DFT results

Formula	Method	Remark	Result
amorphous Sb₃₁Se₆₄S₅ (at.%)	r²SCAN+rVV10	a learned potential made the glass	ρ 4.974 g/cm^3; E-modulus 18.7 GPa; bond length (mean) 2.589 Å; E_form -0.115 eV/atom
amorphous (TiO₂)₀.₆₇₅(Bi₂O₃)₀.₂₃₈(La₂O₃)₀.₀₈₆	r²SCAN+rVV10	a learned potential made the glass	ρ 6.385 g/cm^3; E-modulus 88.1 GPa; average cation coordination 5.85; bond length (mean) 2.178 Å; E_form -2.76 eV/atom
amorphous As27Ge18Te45.6S9.3	a learned potential	-	ρ 4.898 g/cm^3; number density 31.20 atoms/nm³; mean coordination number ⟨r⟩ 2.713
amorphous In₂O₃-ZnO (molar ratio 86.9:13.1)	r²SCAN+rVV10	a learned potential made the glass	ρ 6.777 g/cm^3; E-modulus 106 GPa; average cation coordination 5.49; bond length (mean) 2.152 Å; E_form -1.76 eV/atom
amorphous (Al₂O₃)₀.₅₇₄(SiO₂)₀.₃₆₁(Y₂O₃)₀.₀₆₆	a learned potential	-	ρ 3.014 g/cm^3; number density 81.76 atoms/nm³; mean coordination of the cations 4.532
amorphous (SiO₂)₀.₆₆₇(K₂O)₀.₂(P₂O₅)₀.₁(Na₂O)₀.₀₃₃	r²SCAN+rVV10	a learned potential made the glass	ρ 2.294 g/cm^3; E-modulus 32.4 GPa; average cation coordination 4.81; bond length (mean) 2.150 Å; E_form -2.73 eV/atom
amorphous (SiO₂)₀.₆₉₁(Al₂O₃)₀.₂₃₅(CaO)₀.₀₇₄	r²SCAN+rVV10	a learned potential made the glass	ρ 2.443 g/cm^3; E-modulus 78.0 GPa; average cation coordination 4.24; bond length (mean) 1.757 Å; E_form -3.06 eV/atom
amorphous W40Ni25P25Si10	r²SCAN	a learned potential made the glass	ρ 11.95 g/cm^3; mean coordination 10.7; bond length (mean) 2.633 Å; E_form -0.114 eV/atom